Crystal & Case & Functional & Remark & Result \\
\hline
AlN & Li on the Al site, neutral, 2 unpaired electrons, 1e20 defects/cm³, averaged over directions & PBEsol (partly with r²SCAN force constants) + T-matrix and Boltzmann transport & the same calculation in r2SCAN missed its lab check; leaves out scattering by the defect's spin or reorientation; the change in the bonds probably reaches beyond the atoms calculated; rough, as its electronic state depends on the k-points; sensitive to a small gap between the defect's levels & lattice thermal conductivity at room temperature with defect scattering from the mass difference only 259 W/mK; lattice thermal conductivity at room temperature with defect scattering from force-constant changes only 116 W/mK \\
Ru(0001), with a quarter layer of O in hcp hollows (2×2) & reaction Ru(dmbd)(CO)3 → C9H9O3Ru* + H* (dissociative adsorption; dmbd = 2,3-dimethylbutadiene), 1.01 nm² cell & RPBE//r²SCAN+rVV10 & not checked against measurements & adsorption energy prior to reaction, negative for binding -0.27 eV; reaction energy relative to the separated reactants 1.54 eV \\